First-principles data

compound & symmetry & system & functional & remark & result \\
\hline
a-In-Zn-O (cation ratio In:Zn = 2:1) & - & O atom (bonded to 2 In and 2 Zn at 1.92 to 2.29 Å), defect-free, quenched sample 8 & r²SCAN & such values missed their lab check; a learned potential made the glass & ¹⁷O quadrupole coupling constant (C_Q) -1.39 MHz; EFG asymmetry parameter η 0.85 \\
hydroxylated m-HfO$_{2}$($\bar{1}$11) slab carrying 2.3 terminal OH and 2.3 bridging OH groups per square nanometre & - & reaction O-H* + InCl3 → O-InCl2* + HCl (first ligand exchange), 1.31 nm² cell & rev-vdW-DF2//r2SCAN+rVV10 & not checked against measurements & adsorption energy prior to reaction (negative values indicate binding) -2.38 eV; ΔE from infinitely separated reactants to infinitely separated products -0.46 eV; overall reaction energy at the most favourable site found (isolated reactants → isolated products) -0.76 eV; E(adsorbed products before desorption) − E(separated reactants) -0.77 eV; desorption energy of the gaseous byproduct 0.31 eV \\
orthorhombic MoN & Pnma & interstitial Re atom & r²SCAN & not checked against measurements; the perfect host can distort, which makes this less sure & dissolution energy of Re, referenced to bulk Re 8.36 eV \\
an extra Mn atom in porous organosilicate glass (SiCOH) with two methyl groups to three Si & - & charge +1, mean over cells & HSE06 on r2SCAN geometries & not checked against measurements; the glass is a bond-switching model; a lower path may be missing & diffusion barrier for 10 Å of travel starting at the global-minimum site 0.67 eV \\